When hexagonal Ga2Pt3Sr (space group P6/mmm) is calculated with DFT-r2SCAN (remark: metallic, and in good metals electrons carry most of the heat), the electronic thermal conductivity from the Wiedemann–Franz law at 300 K is 70 W/(m K), the bulk modulus divided by modulus of rigidity is 2.03, the longitudinal elastic wave velocity (vl) is 4.37 km/s, the transverse acoustic velocity is 2.38 km/s, the mean sound velocity vm is 2.66 km/s, the Debye temperature θD is 300 K and the κL,min is 0.73 W/(m K).

When Ra2BiTaO6 (space group R-3) is calculated with r2SCAN shifted to the HSE06 gap, the zero-frequency electronic refractive index is 2.20, the ion-clamped dielectric constant is 4.84, the n(589 nm) is 2.27, the Δn (long-wavelength limit) is 0.003, the Δn at 589 nm is 0.002 and the constringence is 23.

We ran DFT-r2SCAN on Na2Tl(CO3)(PO4) (space group P21/m) and found that its conduction-band effective mass is 0.77 m_0.

When monoclinic AlCdCuS3 (space group Cm) is calculated with DFT-r2SCAN, the electron effective mass along b is 0.21 m_0, the electron m* at 5° relative to the a axis is 0.23 m_0 and the me* (5° from c*) is 0.23 m_0.